| Crystal | Symmetry | Functional | Result |
|---|---|---|---|
| NbZrSi2O8 | I-4m2 | SevenNet-l3i5 (machine-learned potential) | bulk modulus K 208 GPa |
| NbTi3Ge4Si4 | C2 | DFT-r2SCAN | average of the 10 shortest interatomic distances from the Nb site 2.742 Å |